Calculated properties

Formula  Space group  Case  Functional  Remark  Result  observed
omega-Nb  P6/mmm  -  AM05+SOC  -  D(E) averaged from about 0.2 eV below to about 0.2 eV above EF 0.980 states/eV per atom; average band velocity magnitude at EF 4.401 10⁵ m/s  -
PtS  P42/mmc  -  M11  -  calculated minimum vertical band gap 6.724 eV  optical gap = 0.8 eV (tetragonal, B17, polycrystal)
Ti₆Mn₃TlCd₂  Cmmm  -  HSE06  -  D(E) averaged from about 0.4 eV below to about 0.4 eV above EF 0.500 states/eV per atom  -
Pd3CuNi2In6  R-3  -  LDA  doubtful: it includes the strain energy of another functional's geometry  heat of formation -0.23 eV atom⁻¹  -
Li2InGaSe4  I-4  +2% uniaxial strain along [001]  rev-vdW-DF2  -  volume per atom 25.1 Å^3/atom  -
FrCsBaSrF6  F-43m  -  TPSS  doubtful: it includes the strain energy of another functional's geometry  ΔH_mix relative to Fr₂BaSrF₆ (Fm-3m) and Cs₂BaSrF₆ (Fm-3m) 0.125 meV/atom  -
Cu₂TeI₆  R-3  -  LDA+U  -  calculated minimum vertical band gap 1.557 eV  -
BSi2As  I-42d  +0.75% biaxial strain in the (001) plane  PBE0  -  calculated minimum vertical band gap 1.270 eV  -